Calculated properties

clean (0001) surface of ruthenium, reaction C4H11OSi* + H2O → SiMe3(OMe) + OH* at a full inhibitor layer of methoxytrimethylsilane (bound by SiMe3(OMe) → SiC4H11O* + ½ H2; 2.5 per nm²), 1.57 nm² supercell; optB88-vdW//r²SCAN+rVV10 (remark: r2SCAN+rVV10 missed its lab check on layers' densities and losses; includes a rearrangement of the surface; some of the layer's molecules broke further as it was packed); activation barrier from the adsorbed state: 0.83 eV
methylated a-SiO₂ representing SiOCH, with surface densities of 2.8 nm⁻² for Si-CH₃ and 1.4 nm⁻² for OH, reaction O-H* + IMe → O* and (IMe·H)* (IMe = 1,3-dimethylimidazol-2-ylidene), 1.45 nm² supercell; rev-vdW-DF2//r²SCAN+rVV10 (remark: r2SCAN+rVV10 missed its lab check on barriers; one patch of a glass that a learned potential made; the slab may have a lower form); activation barrier from the adsorbed state: -0.01 eV; ETS relative to the separated reactants: -1.25 eV
bare TiN(100), reaction MoOCl4 → MoOCl3* + Cl* at a full inhibitor layer of ethanol (bound by EtOH → C2H5O* + ½ H2; 6.7 per nm²), 1.78 nm² cell; r²SCAN+rVV10 (remark: not checked against measurements; the adsorbed precursor is ionized, so this holds only at about one per cell); activation barrier from the adsorbed state: 0.66 eV
clean Si(001)-(2×1), reaction SiCl4(g) → SiCl3* + Cl* (dissociative adsorption; the two halves go to the two atoms of one dimer) at whichever two nearby dimer atoms give the lowest path (bare Si and bare Si), 2.36 nm² surface cell; rev-vdW-DF2//r²SCAN+rVV10 (remark: r2SCAN+rVV10 missed its lab check on barriers); activation energy from the adsorbed state: 0.28 eV; ETS relative to separated reactants: -0.14 eV; barrier for the reverse reaction: 2.29 eV; overall kinetic barrier (largest cumulative energy climb between any state and a later one): 0.28 eV
surface product of Ru(tmm)(CO)₃ + O-H* → O-Ru(CO)₃(tmm·H)* on a-Ta₂O₅ with 4.7 OH sites per square nanometer, reaction Ru(CO)3(tmm·H)* + H2 → RuH(CO)3(tmm·H)* + H* (with that H on an atom that held the fragment, and then RuC7H8O3 leaves to the gas), 1.27 nm² supercell; rev-vdW-DF2//r²SCAN+rVV10 (remark: not checked against measurements; one patch of a glass that a learned potential made; the slab has a lower form); activation barrier from the adsorbed state: 1.06 eV; ETS relative to the separated reactants: 0.80 eV; ΔEr for forming the adsorbed products from the non-interacting reactants: -0.80 eV; ΔE, separated reactants → separated products: 0.13 eV; gaseous product desorption energy: 0.93 eV
hydroxylated α-Al2O3(0001), with 15.3 bridging OH per nm², reaction O-H* + AlBr3 → O-AlBr2* + HBr (first ligand exchange), 1.37 nm² cell; r²SCAN+rVV10 (remark: this method missed its lab check on barriers); activation energy from the adsorbed state: 1.18 eV; ETS relative to separated reactants: -1.80 eV; energy barrier of the reverse surface reaction, from adsorbed products: 0.35 eV; overall activation energy, largest rise from any state to a later one, with desorption included: 1.41 eV
otherwise H-covered diamond(001)-2×1, reaction C2H4(g) → C2H4* (addition to dangling bonds; one C atom bonds to the bare site) at a bare C atom, a neighbouring C bears H, 1.01 nm² cell; ωB97M-V//r²SCAN+rVV10 with a CCSD(T) cluster correction (remark: r2SCAN+rVV10 missed its lab check on barriers); activation energy from the adsorbed state: 0.19 eV; ETS relative to separated reactants: -0.02 eV; barrier for the reverse reaction: 1.15 eV; overall kinetic barrier (largest cumulative energy climb between any state and a later one): 0.19 eV
(101̄0) surface of β-Si₃N₄ covered by 4.5 NH₂ and 4.5 NH per nm², reaction NH2* + H2S → SH* + NH3 (surface group's replacement), 1.32 nm² surface cell; r²SCAN+rVV10 (remark: not checked against measurements); energy barrier measured from an intermediate: 0.98 eV; ETS relative to separated reactants: 0.47 eV; energy barrier of the reverse surface reaction, from adsorbed products: 0.67 eV; overall activation energy, largest rise from any state to a later one, with desorption included: 0.98 eV
amorphous SiBCN containing 8 atomic percent hydrogen (modeled as Si₂₈B₂₄N₅₄C₈H₁₀), reaction Si-N + H2O → Si-OH + H-N of one molecule with one Si-N bond, at the bond giving the lowest saddle point located; r²SCAN on r²SCAN+rVV10 geometries (remark: barely checked against measurements; the glass is a bond-switching model; this glass's gap and easiest reactions may be those of defects; probably about 0.2 eV too low, to judge by coupled cluster on molecules; the molecule may have easier ways to react); activation energy relative to the molecule's lowest-energy state next to the bond: 0.22 eV
H-covered Si(001)-2×1, with one Ge atom just under the site, reaction Si2H6(g) + H* → SiH3* + SiH4(g) (exchange with a surface group; the molecule's Si atom gives one of its own H atoms to the leaving group, and takes the surface's) at a surface Si atom, 2.36 nm² cell; ωB97M-V//r²SCAN+rVV10 (remark: not checked against measurements); activation energy from the adsorbed state: 1.91 eV; ETS relative to separated reactants: 1.41 eV; energy barrier of the reverse surface reaction, from adsorbed products: 1.94 eV; overall activation energy, largest rise from any state to a later one, with desorption included: 1.91 eV
hydroxylated m-ZrO₂(1̄11), bridging OH coverage 4.5 nm⁻², reaction C6H11* + H2 → C6H12 + H* at a full inhibitor layer of 3-hexyne (bound by hexyne + H* → C6H11*; 3.0 per nm²), 1.33 nm² supercell; r²SCAN+rVV10 (remark: this method missed its lab check on layers' densities and losses; the adsorbed and transition states count from slightly different forms of the surface; the reference surface relaxed to a lower form); activation barrier from the adsorbed state: 2.75 eV
amorphous HfO2 with 6.7 OH per nm², reaction O-H* + ZrCl4 → O-ZrCl3* + HCl (first ligand exchange), 1.19 nm² cell; r²SCAN+rVV10 (remark: this method missed its lab check on barriers; one patch of a glass that a learned potential made; the saddle may be that of another motion); activation energy from the adsorbed state: 1.32 eV; ETS relative to separated reactants: -1.43 eV; energy barrier of the reverse surface reaction, from adsorbed products: 0.01 eV; overall activation energy, largest rise from any state to a later one, with desorption included: 1.32 eV
clean TiSi₂(001) with the C54 structure, reaction C4H7O* → C3H7* + CO* at a full inhibitor layer of butanal (bound by butanal → C4H7O* + H*; 3.8 per nm²), 1.57 nm² supercell; optB88-vdW//r²SCAN+rVV10 (remark: r2SCAN+rVV10 missed its lab check on layers' densities and losses; the slab has a lower form); energy barrier to reaction: 1.45 eV
clean (111) surface of copper, reaction Hf(MeCp)2Me(OMe) → Hf(MeCp)2(OMe)* + Me* (Hf(MeCp)2Me(OMe) = methoxo(methyl)bis(methylcyclopentadienyl)hafnium), 1.48 nm² supercell; rev-vdW-DF2//r²SCAN+rVV10 (remark: r2SCAN+rVV10 missed its lab check on barriers; from a constrained structure, not a true saddle); activation barrier from the adsorbed state: 0.59 eV; ETS relative to the separated reactants: -0.29 eV
otherwise H-terminated 4H-SiC(0001̄) with bilayer steps, reaction C2H5* → H* + C2H4(g) (β-hydride elimination; the group's β H atom goes to the Si atom that bore the alkyl) at two neighbouring atoms of a step's edge (Si-C2H5 and Si-H), 2.62 nm² surface cell; ωB97M-V//r²SCAN+rVV10 with a CCSD(T) cluster correction (remark: not checked against measurements); ΔE‡: 3.62 eV; energy barrier of the reverse surface reaction, from adsorbed products: 2.63 eV
AlN(101̄0) with full NH₂ coverage of the surface Al sites and full H coverage of the surface N sites (one per site), reaction N-AlCl2* + N2H4 → N-AlCl(NHNH2)* + HCl (co-reactant's ligand exchange; following N-H* + AlCl3 → N-AlCl2* + HCl; the grafted Al is bonded to one N and two NH2 of the surface), 0.93 nm² surface cell; rev-vdW-DF2//r²SCAN+rVV10 (remark: r2SCAN+rVV10 missed its lab check on barriers; a higher saddle may lie on the way); activation energy from the adsorbed state: 0.84 eV; ETS relative to separated reactants: 0.22 eV; Ea,rev (from an intermediate): 0.65 eV; overall activation energy, largest rise from any state to a later one, with desorption included: 1.85 eV
clean (110) surface of molybdenum, reaction SiMe3(NHSiMe3) → SiMe3* + NHSiMe3* (SiMe3(NHSiMe3) = hexamethyldisilazane), 1.12 nm² supercell; r²SCAN+rVV10 (remark: this method missed its lab check on barriers; from a constrained structure, not a true saddle); activation barrier from the adsorbed state: 0.07 eV; ETS relative to the separated reactants: -1.01 eV
Ge(100)-2×1 with the dangling bond of every dimer atom saturated by one F, etch step (*Ge)2(*GeF)GeF + HF(g) → (*Ge)2GeF2 + *GeHF (HF breaking the Ge-Ge dimer bond), 1.28 nm² surface cell; rev-vdW-DF2//r²SCAN+rVV10 (remark: r2SCAN+rVV10 missed its lab check on barriers); activation energy from the adsorbed state: 1.05 eV; TS energy relative to isolated reactants: 0.67 eV; reverse activation barrier: 1.42 eV